With HSE06 ΔSCF on r2SCAN geometries, we obtain for a Zn atom (neighbours O at 1.89, 1.97 and 2.02 Å; H at 1.65 Å; nearest metal Ga at 3.16 Å; 1.65 Å from the defect) at interstitial H (charge -1; as H on metal; nearest metals Zn at 1.7 Å, In at 1.9 Å, Ga at 3.1 Å, Ga at 3.4 Å and Zn at 3.4 Å) in low-density amorphous InGaZnO4 (5.53 g/cm³) (remark: not checked against measurements; a learned potential made the glass; usually not the lowest form at this charge; without the cell's charged background, about 0.2 eV higher per unit of positive charge) a ΔBE(Zn 2p) relative to the Zn mean in the defect-free film of -0.24 eV.